Simulation summary

Within r²SCAN+rVV10, mercury beryllium oxide (HgBeO2) (I-42d, #122) is found to have a bulk modulus B of 148 GPa. Within r²SCAN+rVV10, Cs2RbAl2AsSe3 (Pnma, #62) is found to have a bulk modulus B of 20 GPa. Within r²SCAN+rVV10, potassium gallium hafnium oxide (KGaHf2O6) (Cmcm, #63) is found to have a bulk modulus B of 71 GPa. intermetallic Ca2ThIr2 (I4/mmm, #139) was studied in r2SCAN, where its bulk modulus B equals 49 GPa. KPaO3 (Pm-3m) was studied in r2SCAN, where its bulk modulus B equals 144 GPa. Within r²SCAN+rVV10, CsGaS2-mC16 is found to have a bulk modulus B of 19 GPa. GaAlAs2 (P41212) was studied in r²SCAN+rVV10, where its bulk modulus B equals 64 GPa. Within r2SCAN, NaY2Al3Hf2O12 (I4_1/acd, #142) is found to have a bulk modulus B of 151 GPa. niobium molybdenum nickel silicide (NbMoNi3Si) (P6_3mc, #186) was studied in r2SCAN, where its bulk modulus B equals 241 GPa. Within r²SCAN+rVV10, potassium lanthanum telluride (KLa2Te3) (P6_3/mmc, #194) is found to have a bulk modulus B of 36 GPa. Within r2SCAN, intermetallic WMn4Ni8Hg8 (P4/m, #83) is found to have a bulk modulus B of 58 GPa. Within r²SCAN+rVV10, ordered In0.5GaAl0.5O3 (Pna2_1, #33) is found to have a bulk modulus B of 190 GPa. Within r2SCAN, Co16SnSi15 (R3) is found to have a bulk modulus B of 235 GPa. Within r2SCAN, Ta3V2BeSi3 (Pnma) is found to have a bulk modulus B of 210 GPa. Within r2SCAN, palladium telluride (Pd9Te8) (Fm-3m, #225) is found to have a bulk modulus B of 73 GPa. Within r²SCAN+rVV10, Mg9Sb2AsN3 (P-3m1, #164) is found to have a bulk modulus B of 90 GPa. manganese dioxide (Pa-3, #205) was studied in r2SCAN, where its bulk modulus B equals 274 GPa. Measurements on MnO2 (phase not stated) find a bulk modulus of 340 GPa (polycrystal, adiabatic, Birch-Murnaghan fit, initial density 4.31 g/cm3, shock-wave Hugoniot). Within r2SCAN, Ca3Y2Si3O12 (I4_1/acd, #142) is found to have a bulk modulus B of 144 GPa. Mg2Sc2Zr6C3N7 (Pmmm, #47) was studied in r2SCAN, where its bulk modulus B equals 216 GPa. ordered Ge0.125Si0.875O2 (P3_121, #152) was studied in r2SCAN, where its bulk modulus B equals 40 GPa. lithium nickel zinc phosphide (Li24NiZn7P4) (P3m1, #156) was studied in PBEsol, where its bulk modulus B equals 43 GPa. Within r2SCAN, tungsten boride (W3B) (Cmcm, #63) is found to have a bulk modulus B of 333 GPa. lutetium(III) telluride (C2/m, #12) was studied in r²SCAN+D4, where its bulk modulus B equals 28 GPa. Within r²SCAN+U, nickel molybdenum oxide (Ni2MoO6) (P4_2/mnm, #136) is found to have a bulk modulus B of 190 GPa.